DFT results

At the r2SCAN+D4 level, Br2Cl6HfI4Mo6S14 [C2, #5] shows a bulk modulus of 22 GPa.
At the r2SCAN level, chalcopyrite In0.5Ga0.5P shows a binding energy of a hydrogen-like donor of 9.6 meV, an orbital radius of a hydrogen-like donor of 61.4 Å and a static permittivity that screens a point charge of 12.2.
At the r2SCAN+rVV10 level, B31P32Si [R3m, #160] shows a bulk modulus of 169 GPa.
At the a search for hops corrected in HSE06 (with a learned potential, which alone relaxed some or all structures) level, Ca3Lu4O9 [C2/m, #12] (ion: Cu, by: interstitial, directions: 1) shows a migration barrier for interstitial Cu along the easiest path, by HSE06 of 1.37 eV.